Calculated properties

When post-perovskite MgGeO3 is calculated with G0W0 from r2SCAN, the calculated excess of the least direct gap over the band gap by G0W0, before the exciton is 0.03 eV.

When a monoclinic ScSbO4(010) slab (space group C2/c) is calculated with r2SCAN meta-GGA, the surface energy is 0.8 J/m².

When interstitial H in BaAg2S2 (space group P-3m1) is calculated with the study of a defect (r2SCAN, against HSE06's band edges), the defect's formation energy in mid-gap, under the growth that favours it is 1.21 eV.

We ran r2SCAN meta-GGA on hexagonal Ta2V3Mn (space group P6_3/mmc) and found that its volume is 14 Å³ per atom.

We ran r2SCAN+rVV10 on a 2H-ZnS(11-20) slab and found that its surface energy is 0.6 J/m².

We ran r2SCAN meta-GGA on KNdGeS4 (space group P21) and found that its density is 3.43 g/cm³ and its energy above competing phases is -35 meV/atom.

When pyroxene-type BiGaO3 is calculated with HSE06+D3, the formation energy is -1.6 eV per atom.

When AgPS (space group Pnma) is calculated with r2SCAN meta-GGA, the binding energy of a hydrogen-like acceptor is 57.4 meV, the orbital radius of a hydrogen-like acceptor is 11.0 Å and the static permittivity that screens a point charge is 11.1.